Computed values

compound, symmetry, case, method, theoretical band gap [eV]
monoclinic LaYLu4N6, C2, -, r2SCAN meta-GGA, 0.4
tetragonal FeNi5Ga2 (100) surface, I4/mmm, 3.7 Å slab, DFT (PBEsol), 0.0